First-principles data

Q: What does r2SCAN+U give for CsCo$_2$O$_4$ in I$\bar{4}$?
A: The volumetric mass density is 3.81 g/cm³.

Q: What does r²SCAN give for CaZnSi in P6$_3$/mmc?
A: The calculated E$_g$ is 0.00 eV.

Q: What does r²SCAN give for TlGdO$_2$ in R$\bar{3}$m?
A: The largest atomic magnetic moment is 6.86 Bohr magnetons, the μ_0M_s is 0.00 T and the FM stabilisation energy against the most favourable competing order is -5 meV per magnetic atom.

Q: What does r2SCAN+rVV10 give for LiAg2TaS4 in I-42m?
A: The average volume per atom is 21.4 Å^3/atom.

Q: What does GGA-PBEsol give for C15 LaRu$_2$ in Fd$\bar{3}$m?
A: The volumetric mass density is 10.32 g/cm³ and the total DOS at the Fermi energy is 1.27 per eV per atom.

Q: What does r²SCAN give for K$_3$TmV$_2$O$_8$ in P$\bar{3}$m1?
A: The ΔE$_f$ is -2.83 eV per atom.

Task: estimate the r²SCAN result for the (211) face of Heusler Pd$_2$ZrAl.
Answer: surface formation energy 1.75 J/m2

Q: What does r²SCAN give for Li$_2$WO$_4$ in Fd$\bar{3}$m?
A: The r2SCAN electronic dielectric constant is 3.19.

Q: What does r²SCAN give for ScCu2P2 in P-3m1?
A: The volumetric mass density is 5.05 g/cm³, the energy relative to the most stable decomposition products is -20 meV per atom, the cohesive energy of the solid is 4.49 eV per atom and the total DOS at the Fermi energy is 0.41 per eV per atom.

Task: estimate the r²SCAN result for Si: the Si(001) surface with 3 Si added, structure 8a8bb6.
Answer: energy referenced to the starting point 0.20 eV

Q: What does DD-r2SCANH with spin-orbit coupling give for LiGaCl$_4$ in P2$_1$/c?
A: The DD-r²SCANH direct–fundamental gap difference E$_g$,dir − E$_g$ is 0.00 eV.

Task: estimate the rev-vdW-DF2 result for Tl$_2$SrXeS$_2$ in P$\bar{3}$m1.
Answer: magnetization M 0.00 μB/atom

Task: estimate the r²SCAN result for CaIn in Pm$\bar{3}$m.
Answer: average volume per atom 28.3 Å^3/atom

Task: estimate the r²SCAN result for Mo$_2$SbSe$_2$ in P2$_1$/m.
Answer: magnetization M 0.00 μB/atom

Q: What does r2SCAN+rVV10 give for LuRu in Pm$\bar{3}$m?
A: The ΔE$_f$ is -0.45 eV per atom.

Task: estimate the GGA-PBEsol result for LiPdH in P4/mmm.
Answer: calculated E$_g$ 0.00 eV

Task: estimate the GGA-PBE result for BaRh$_2$Pb$_2$ in I4/mmm.
Answer: ΔE$_f$ -0.29 eV per atom

Q: What does r²SCAN give for MgAl$_2$Si$_2$ in P$\bar{3}$m1?
A: The ΔE$_f$ is -0.02 eV per atom.

Q: What does our DFT code (PBEsol) give for MoS2: monolayer MoS2 with 2 O and 1 H added, and 1 Mo removed, structure 7f23a3?
A: The energy referenced to the starting point is -0.35 eV.

Q: What does VASP (PBEsol with hybrid band edges) give for AlAs–GaAs alloy (45% GaAs) doped with Be to 10^19.65 cm⁻³ and grown at 700 °C at anion share 0.5?
A: The log10 hole carrier concentration (cm-3) is 18.94, the thermal ionisation energy of the acceptor is 0.0470 eV and the chemical potential excess over saturation is 0.0942 eV.

Q: What does r²SCAN give for Sm3CF5 in R3m?
A: The average volume per atom is 14.2 Å^3/atom.

Q: What does r²SCAN give for YSnSbO6 in P-31c?
A: The average volume per atom is 13.1 Å^3/atom.

Task: estimate the HSE (33% exact exchange) defect energies with mass action result for CuI–CuBr alloy (15% CuBr) doped with Zn to 10^19.5 cm⁻³ and grown at 350 °C at anion share 0.66.
Answer: log10 hole carrier concentration (cm-3) 19.50

Task: estimate the VASP (PBEsol) result for SnSe:Na ([Na] = 10^19.6 cm⁻³, growth temperature 700 °C, anion share 1).
Answer: log10 hole carrier concentration (cm-3) 20.50, thermal ionisation energy of the acceptor 0.00147 eV, log₁₀ of the concentration of compensating charges in cm⁻³ 15.72 and chemical potential excess over saturation -0.412 eV